Simulation summary

We ran r2SCAN meta-GGA on the nearest metal to an H on metal at an O vacancy holding one H (charge +1) in amorphous In-Ga-Zn oxide (In:Ga:Zn = 2:1:1) (remark: such values missed their lab check; a learned potential made the glass; some sites include a lasting rearrangement of the glass) and found that its mean absolute ⁶⁷Zn NQCC (C_Q) across 7 sites where that atom is Zn is 21.2 MHz, its unsigned ⁶⁷Zn QCC (C_Q), min. over 7 Zn sites is 15.4 MHz, its unsigned ⁶⁷Zn QCC (C_Q), max. over 7 Zn sites is 32.1 MHz, its 1σ dispersion in the magnitude of C_Q (e²qQ/h) for ⁶⁷Zn over 7 zinc sites is 5.3 MHz, its site-averaged ⁶⁷Zn quadrupolar coupling magnitude abs(C_Q) over 4 sites bonded to 3 O and 1 H is 18.1 MHz and its site-averaged ⁶⁷Zn quadrupolar coupling magnitude abs(C_Q) over 3 sites bonded to 4 O and 1 H is 25.4 MHz.